When the surface reaction HCOOH(ads) → COOH(ads) + H(ads) on Cp-covered Ru(0001) (1.9 Cp nm⁻²) (supercell area of 1.59 nm²) is calculated with r2SCAN+rVV10//rev-vdW-DF2 (remark: not checked against measurements), the ΔE_rxn (species adsorbed separately) is -1.03 eV.
We ran r2SCAN+rVV10//rev-vdW-DF2 on *CH₃ → *CH₂ + *H on the Co/Si-terminated CoSi₂(110) facet (remark: not checked against measurements) and found that its ΔE_rxn (species adsorbed separately) is -0.19 eV.
When the ligand transfer F* + GeCl4 → Cl* + GeFCl3, which hands Cl to a top Ga atom (originally bonded to 3 F and 2 O) on fluorinated β-Ga2O3(010), with 11.6 F per nm² (1.37 nm² cell) is calculated with ωB97M-V//r2SCAN+rVV10 (remark: not checked against measurements; the ligand ends on another atom; the surface is metastable, as it has a lower form), the reaction energy from the most stable bound state found to the separated products is 1.04 eV.
We ran rev-vdW-DF2 on the reaction MoO2(acac)2* + H* → MoO2(acac)* + Hacac* on Mo(321) (Hacac: acetylacetone (enol), acac: acetylacetonate) (remark: this method puts whole depositions too far uphill) and found that its ΔE_rxn (species adsorbed separately) is -0.64 eV.